## α-cristobalite SiO₂(101) surface with a coverage of 4.9 F/nm², etch step (*O)2SiF2 + CH3F(g) → (*O)SiF3 + *OCH3 (CH3F breaking the Si-O back bond; once the site has reacted with 1 HF), simulation box with 1.63 nm² in-plane area
r2SCAN+rVV10 results
Si-F distance at the transition state (a bond that the reaction forms): 1.72 Å
O-C distance at the transition state (a bond that the reaction forms): 2.18 Å
fluorine–carbon separation in the transition state for the bond that breaks: 2.10 Å
silicon–oxygen separation in the transition state for the bond that breaks: 1.71 Å
lower bound on the magnitude of the TS imaginary frequency: 468 cm^-1

## Si(100)-(2×1) surface with every surface dimer terminated by one F per atom, etch step (*Si)SiF3 + *Si-F → *Si + *Si + SiF4(g) (SiF4 leaving, with a neighbour's F; once the site has reacted with 2 F2), periodic surface cell, 1.18 nm² in area
r2SCAN+rVV10 results
r(Si-F) at the TS, bond formed: 1.66 Å
interatomic Si-F distance in the activated complex (bond cleaved by the reaction): 2.11 Å
Si···Si separation in the transition state, a bond that is broken: 2.94 Å
minimum possible magnitude of the TS imaginary frequency: 163 cm^-1